First-principles data

r2SCAN gives type-II clathrate Si (temperature: 300 K) a phonon frequency below which 50% of the heat is carried for a grain size of 100 nm of 121 cm^-1 and a phonon frequency below which 90% of the heat is carried for a grain size of 100 nm of 236 cm^-1.
r2SCAN+rVV10 predicts that LaMg$_3$Sb$_3$ (R$\bar{3}$, no. 148) (temperature: 300 K) has a phonon frequency below which 50% of the heat is carried for a grain size of 100 nm of 44 cm^-1 and a phonon frequency below which 90% of the heat is carried for a grain size of 100 nm of 101 cm^-1.
r2SCAN+rVV10 predicts that BaMgSb$_2$Sr (Cmc2$_1$, no. 36) (temperature: 600 K) has a phonon frequency below which 50% of the heat is carried for a grain size of 100 nm of 43 cm^-1 and a phonon frequency below which 90% of the heat is carried for a grain size of 100 nm of 92 cm^-1.
r2SCAN+rVV10 predicts that Ba$_2$CaIn$_2$P$_4$ (C2/m, no. 12) (temperature: 600 K) has a phonon frequency below which 50% of the heat is carried for a grain size of 100 nm of 49 cm^-1 and a phonon frequency below which 90% of the heat is carried for a grain size of 100 nm of 147 cm^-1.
r2SCAN+rVV10 gives BaCaZnAs2 (Cmc21) (at 300 K) a phonon frequency below which 50% of the heat is carried for a grain size of 100 nm of 54 cm^-1 and a phonon frequency below which 90% of the heat is carried for a grain size of 100 nm of 141 cm^-1.
r2SCAN predicts that AgIn5S8 (F-43m) (at 600 K) has a phonon frequency below which 50% of the heat is carried for a grain size of 100 nm of 36 cm^-1 and a phonon frequency below which 90% of the heat is carried for a grain size of 100 nm of 131 cm^-1.
r2SCAN gives YRhTeO6 (P-31c) (at 600 K) a phonon frequency below which 50% of the heat is carried for a grain size of 100 nm of 92 cm^-1 and a phonon frequency below which 90% of the heat is carried for a grain size of 100 nm of 234 cm^-1.
r2SCAN+rVV10 gives At$_2$CLu$_2$ (P$\bar{3}$m1, no. 164) (temperature: 300 K) a phonon frequency below which 50% of the heat is carried for a grain size of 100 nm of 56 cm^-1 and a phonon frequency below which 90% of the heat is carried for a grain size of 100 nm of 111 cm^-1.
r2SCAN gives double perovskite LiO$_6$OsPr$_2$ (temperature: 600 K) a phonon frequency below which 50% of the heat is carried for a grain size of 100 nm of 56 cm^-1 and a phonon frequency below which 90% of the heat is carried for a grain size of 100 nm of 164 cm^-1.
r2SCAN+rVV10 predicts that IOTm (P4/nmm, no. 129) (temperature: 300 K) has a phonon frequency below which 50% of the heat is carried for a grain size of 100 nm of 74 cm^-1 and a phonon frequency below which 90% of the heat is carried for a grain size of 100 nm of 432 cm^-1.
r2SCAN+rVV10 gives CoFeS2 (Aem2) (at 600 K) a phonon frequency below which 50% of the heat is carried for a grain size of 100 nm of 61 cm^-1 and a phonon frequency below which 90% of the heat is carried for a grain size of 100 nm of 123 cm^-1.
r2SCAN+rVV10 predicts that RbAuBr2Cl2 (C2/c) (at 300 K) has a phonon frequency below which 50% of the heat is carried for a grain size of 100 nm of 23 cm^-1 and a phonon frequency below which 90% of the heat is carried for a grain size of 100 nm of 57 cm^-1.
r2SCAN+rVV10 predicts that FeSe$_2$V (P$\bar{4}$m2, no. 115) (temperature: 300 K) has a phonon frequency below which 50% of the heat is carried for a grain size of 100 nm of 62 cm^-1 and a phonon frequency below which 90% of the heat is carried for a grain size of 100 nm of 152 cm^-1.
r2SCAN+U gives CrHfNbO$_6$ (P4$_2$nm, no. 102) (temperature: 600 K) a phonon frequency below which 50% of the heat is carried for a grain size of 100 nm of 86 cm^-1 and a phonon frequency below which 90% of the heat is carried for a grain size of 100 nm of 283 cm^-1.
r2SCAN predicts that CaCuN (P4$_2$/mmc, no. 131) (temperature: 600 K) has a phonon frequency below which 50% of the heat is carried for a grain size of 100 nm of 129 cm^-1 and a phonon frequency below which 90% of the heat is carried for a grain size of 100 nm of 244 cm^-1.
r2SCAN predicts that OZn (R3m, no. 160) (temperature: 300 K) has a phonon frequency below which 50% of the heat is carried for a grain size of 100 nm of 104 cm^-1 and a phonon frequency below which 90% of the heat is carried for a grain size of 100 nm of 201 cm^-1.
r2SCAN predicts that HgWO4 (C2/c) (at 600 K) has a phonon frequency below which 50% of the heat is carried for a grain size of 100 nm of 55 cm^-1 and a phonon frequency below which 90% of the heat is carried for a grain size of 100 nm of 502 cm^-1.
r2SCAN predicts that alpha-B$_2$O$_3$ (temperature: 300 K) has a phonon frequency below which 50% of the heat is carried for a grain size of 100 nm of 140 cm^-1 and a phonon frequency below which 90% of the heat is carried for a grain size of 100 nm of 563 cm^-1.
r2SCAN gives AlMgS$_4$Y (Imma, no. 74) (temperature: 600 K) a phonon frequency below which 50% of the heat is carried for a grain size of 100 nm of 64 cm^-1 and a phonon frequency below which 90% of the heat is carried for a grain size of 100 nm of 185 cm^-1.
r2SCAN+rVV10 gives Ba$_5$PtSe$_4$ (I4/mmm, no. 139) (temperature: 300 K) a phonon frequency below which 50% of the heat is carried for a grain size of 100 nm of 59 cm^-1 and a phonon frequency below which 90% of the heat is carried for a grain size of 100 nm of 101 cm^-1.
r2SCAN+rVV10 predicts that As$_4$Sr$_3$ (Fdd2, no. 43) (temperature: 600 K) has a phonon frequency below which 50% of the heat is carried for a grain size of 100 nm of 42 cm^-1 and a phonon frequency below which 90% of the heat is carried for a grain size of 100 nm of 92 cm^-1.
r2SCAN predicts that B$_2$Ba$_2$CaO$_6$ (R$\bar{3}$m, no. 166) (temperature: 300 K) has a phonon frequency below which 50% of the heat is carried for a grain size of 100 nm of 107 cm^-1 and a phonon frequency below which 90% of the heat is carried for a grain size of 100 nm of 282 cm^-1.
r2SCAN gives BeN$_2$Sn (Pna2$_1$, no. 33) (temperature: 300 K) a phonon frequency below which 50% of the heat is carried for a grain size of 100 nm of 103 cm^-1 and a phonon frequency below which 90% of the heat is carried for a grain size of 100 nm of 207 cm^-1.
r2SCAN predicts that Sr2InRuO6 (P21/c) (at 300 K) has a phonon frequency below which 50% of the heat is carried for a grain size of 100 nm of 77 cm^-1 and a phonon frequency below which 90% of the heat is carried for a grain size of 100 nm of 240 cm^-1.